DFT results

scandium monosilicide (ScSi) (space group Cmcm, No. 63), pair made of a vacant Sc site and interstitial C, in a hole beside the vacant site by DFT (PBEsol) (remark: not checked against measurements; probably only metastable against splitting into two defects) → formation energy relative to that of another arrangement of the same pair -0.10 eV, ΔEf relative to the most stable C site (Sc-rich limit set by E_f = 0 for a native defect) 6.12 eV, ΔEf relative to the most stable C site (Si-rich limit set by E_f = 0 for a native defect) 1.34 eV, formation energy above that of the most favorable C site, for chemical potentials at the middle of their allowed range 3.04 eV
bare Co(0001), band of the symmetric Mo-F stretch of F bonded to two Co and Mo (mixed with the symmetric Co-F stretch of F bonded to two Co and Mo; one mode per cell) at the reacting site after the step MoF6 → MoF5* + F*, 0.8 nm² cell by r2SCAN+rVV10 (remark: such values missed their lab check in r2SCAN+rVV10; the product may have lower forms) → harmonic frequency ω 308 cm-1
amorphous In-Zn oxide (In:Zn = 1:2), In atom (bonded to 5 O at 2.06 to 2.33 Å), defect-free, quenched sample 5 by r2SCAN with semicore states (remark: such values missed their lab check, which had only other elements; a learned potential made the glass) → ¹¹⁵In C_Q -302 MHz
In-Ga-O in the amorphous phase (In:Ga at. ratio 1:5), O atom (bonded to 3 Ga; 2.70 Å from the defect) at an O vacancy holding two H (charge +2; as one H on metal and a hydroxyl; the missing O was bonded to 1 In and 2 Ga; nearest metals Ga at 1.8 Å, Ga at 1.9 Å, In at 2.5 Å, Ga at 3.2 Å and Ga at 3.6 Å) by DFT (r2SCAN) (remark: not checked against measurements; a learned potential made the glass; without the cell's charged background, about 0.2 eV higher per unit of positive charge; with the core hole its sign may differ) → initial-state ΔBE(O 1s) vs. the O mean in the defect-free film 0.06 eV, initial-state O 1s core-level binding energy shift relative to the same atom in the defect-free structure 0.14 eV
titanium disilicide (TiSi2) (space group Cmcm, No. 63), Be in solid solution, chemical potentials bounded by the elemental phases or spontaneous vacancy formation, competing compounds not considered by optB86b-vdW on r2SCAN geometries (remark: the same calculation in r2SCAN missed its lab check) → equilibrium activation energy Q for diffusion via Si vacancies in the Ti-rich limit, measured from its lowest-energy site 1.18 eV, activation energy for Si-vacancy-mediated diffusion at equilibrium under Si-rich conditions, referenced to the most stable site 2.03 eV
the gas-phase protolysis GaF3 + PH3 → Ga(PH2)F2 + HF by transition-state theory with Eckart tunneling on r2SCAN-D4//ωB97X-D3(BJ) (remark: the same calculation in ωB97M-V missed its lab check on rates) → base-10 logarithm of the limiting high-pressure rate constant k∞ in cm³ molecule⁻¹ s⁻¹ at 100 °C -15.6, base-10 logarithm of the limiting high-pressure rate constant k∞ in cm³ molecule⁻¹ s⁻¹ at 200 °C -15.1, base-10 logarithm of the limiting high-pressure rate constant k∞ in cm³ molecule⁻¹ s⁻¹ at 300 °C -14.7, base-10 logarithm of the limiting high-pressure rate constant k∞ in cm³ molecule⁻¹ s⁻¹ at 400 °C -14.4
product complex for the gas-phase ligand-exchange reaction GaF3 + GeH4 → GaHF2 + GeH3F, singlet spin state by r2SCAN-D4//ωB97X-D3(BJ) (remark: not checked against measurements) → H − H(separated reactants) at 298 K -77.1 kJ/mol
initially bare MgO(100) surface with O replaced by 2 F (5.7 per nm²), recoil ejection of Mg from the surface, θ = 0° kick along the outward normal to Mg, anchored by 3 Mg-O and 2 Mg-F bonds, 2.27 Å below the highest atom, 1.41 nm² cell, 0 K by r2SCAN molecular dynamics (remark: not checked against measurements) → minimum recoil kinetic energy needed to escape the surface 13.6 eV, threshold recoil energy divided by the unrelaxed removal energy 1.17
non-crystalline In–Ga–Zn oxide with [In]:[Ga]:[Zn] = 3:2:1, O atom (bonded to 2 In and 2 Ga; 3.97 Å from the defect) at interstitial H (charge -1; as a hydroxyl; nearest metals In at 2.5 Å, In at 2.6 Å, Ga at 2.6 Å, In at 2.6 Å and In at 2.8 Å) by HSE06 on r2SCAN geometries (remark: such values missed their lab check; a learned potential made the glass; it may ionize in a larger cell; metals trap two of the electrons, and in HSE06 such forms are almost never as stable as charge +1) → ¹⁷O quadrupolar coupling constant C_Q 2.35 MHz
H2O2* dissociation to OOH* + H* on Cl/Rh(111) with 6.0 Cl atoms/nm², in-plane cell area 1.01 nm² by RPBE//rev-vdW-DF2 (remark: not checked against measurements; an adsorbed state may be short-lived) → energy change of the surface reaction, each species adsorbed on its own 0.51 eV
4H-silicon carbide, pair made of interstitial F and S replacing C, ground-state configuration in each charge state by DFT (r2SCAN) (remark: one charge would lose its carrier to a band; not checked against measurements) → trap level Et − Ev (0/-) 2.63 eV, d(ET − EV)/dp, 0/-1 level 4 meV/GPa, pressure coefficient of EC − ε(0/-1) -2 meV/GPa
SnO2(110) (rutile, fluorinated, F coverage 9.3 nm⁻²), reaction Sn(HCOO)2* + F* + HCOOH(g) → Sn(HCOO)3* + HF(g) at a top Sn atom (originally bonded to 5 O and 1 F), surface area of 1.29 nm² per cell by ωB97M-V//r2SCAN+rVV10 (remark: not checked against measurements; a state may be metastable; sensitive to the slab's thickness) → reaction energy of ligand uptake 0.27 eV
SiH2I2 + SnCl4 → SiHClI2 + SnHCl3 ligand-exchange transition state in the gas phase, on the singlet surface by ωB97X-D3(BJ) → r(Sn–H) for the bond being formed 1.89 Å, Mayer's bond order for the nascent tin-hydrogen bond 0.43
atomic carbon (one atom) on free-standing perfect graphene by HSE06-D3(BJ) on r2SCAN+rVV10 geometries (remark: barely checked against measurements) → atomic binding energy at the strongest binding site (free-atom reference, exothermic positive) 0.97 eV
the gas-phase ion-pair formation e⁻ + W(C2Me2)(CO)5 → W(CO)5⁻ + MeC≡CMe⁺ + e⁻, C2Me2: 2-butyne by r2SCAN-D4//ωB97X-D3(BJ) (remark: not checked against measurements) → minimum energy thermochemically required for the reaction at 0 K 7.95 eV
Si0.5Ge0.5(100)-(2×1), with one H on each dimer atom, recoil ejection of Si from the surface, kick along the outward normal to the Si atom, which has 3 Si-Ge and 1 Si-Si bonds to the surface and lies 2.69 Å below the highest atom, 1.22 nm² cell at 0 K, one trajectory after a recoil of 11.6 eV by r2SCAN molecular dynamics → restoring force on Si at 56.05 fs 1.87 eV/Å, restoring force on Si at 68.57 fs 1.27 eV/Å, restoring force on Si at 81.77 fs 1.10 eV/Å, restoring force on Si at 99.37 fs 0.88 eV/Å, restoring force on Si at 119.17 fs 0.64 eV/Å, restoring force on Si at 145.57 fs 0.31 eV/Å
bare (100) surface of TiN, ordered monolayer of the sulfonic acid C10H5F17O3S (R-SO3H → RSO3* + ½ H2, R = 1H,1H,2H,2H-perfluorodecyl), molecular coverage 2.8 nm⁻², 1 per periodic cell by optB88-vdW on rev-vdW-DF2 geometries (remark: this kind of calculation missed its lab check; such changes were mostly too negative; noisy by about 0.05 eV) → ΔΦ 1.52 eV
amorphous In-Ga oxide (In:Ga = 1:1), O atom (bonded to 1 In and 2 Ga at 1.87 to 2.14 Å), defect-free, quenched sample 6 by r2SCAN with semicore states (remark: such values missed their lab check; a learned potential made the glass) → ¹⁷O quadrupolar coupling constant C_Q 5.94 MHz
Cl-covered m-HfO2(-111) surface with 2.3 nm⁻² terminal and 6.9 nm⁻² bridging Cl, surface Hf atom (bonded to 4 O and 3 Cl, and to F of the adsorbate; 2.0 Å below the adsorbate-free surface's top heavy atom) beside reacted HF (split into F (on Hf) and H (on Cl)), surface coverage 0.76 nm⁻² by PBEsol ΔSCF on r2SCAN+rVV10 geometries (remark: its lab check passed, but had no case like this; other products may be lower; less sure for a transition metal in a compound) → ΔBE(Hf 4f7/2) vs. the substrate peak 0.36 eV
HfS2 (P-3m1) with N on 2.08% of the S sites (6.2×10²⁰ cm⁻³), bulk layered crystal, periodic array of neutral dopants, at the undoped r2SCAN+rVV10 lattice, no spin-orbit coupling by LAK on r2SCAN+rVV10 geometries (remark: the same calculation in HSE06 missed its lab check) → theoretical energy gap change due to doping, between the band edges of host character 0.089 eV
magnesium (Mg) (space group P6_3/mmc, No. 194), decohesion between adjacent (10-11) planes, cleaved between atomic layers spaced 2.02 Å apart by DFT (r2SCAN) → unrelaxed E_sep (opening δ = 1.05 Å) 0.689 J/m², unrelaxed E_sep (opening δ = 1.4 Å) 0.925 J/m², unrelaxed E_sep (opening δ = 1.9 Å) 1.151 J/m², unrelaxed E_sep (opening δ = 2.6 Å) 1.315 J/m², unrelaxed E_sep (opening δ = 3.6 Å) 1.407 J/m², decohesion energy for complete rigid separation 1.448 J/m²
TaSi2 (space group P6222), Cl migration by the interstitial mechanism, at the highest saddle for diffusion within the (001) plane, Cl next to 2 Si and 3 Ta, host Si displaced off the lattice sites by DFT (r2SCAN) → Bader charge on Cl -1.03 e, chlorine atomic volume V from Bader partitioning 15.3 Å³
reaction [NbO(OH)3(H2O)2] + Br⁻ + H⁺ ⇌ [NbOBr(OH)2(H2O)2] + H2O in aqueous solution by LC-ωPBE-D3(BJ)/SMD//B3LYP-D4 with no outer waters and a literature proton hydration energy (remark: not checked against measurements, and ωB97M-V/SMD's mean absolute error on binding constants is 9.3 log units) → log K at 25 °C 6.2
hexagonal ZnO (P63mc) with V substituting for 6.25% of the Zn atoms (2.6×10²¹ cm⁻³), non-SOC calculation, ordered array of neutral impurities, host at its undoped r2SCAN lattice constants by HSE06 on r2SCAN geometries (remark: not checked against measurements) → theoretical average majority-spin V d-level energy in the gap above the valence-band edge 0.85 eV, theoretical bottom of the majority-spin vanadium d band inside the band gap above the valence-band edge 0.79 eV, theoretical upper edge of the majority-spin V d in-gap level relative to the VBM 0.92 eV, occupation of the V d level in the gap, majority spin 100 %, share on V of the majority-spin V d level in the gap 75 %